Simulation summary

| Formula | Space group | Theory | Formation energy [eV atom⁻¹] |
|---|---|---|---|
| LiHf₂N₃ | P3̄m1 | GGA-PBEsol | -1.70 |
| Pb₃SnO₆ | R3̄ | MACE-MPA-0+D3(BJ) (machine-learned potential) | -1.39 |
| AgNa₂YCl₆ | R3 | DFT-LDA | -1.90 |
| CsRb3Tl2Ag2Te4 | Pm | GGA-PBEsol | -0.59 |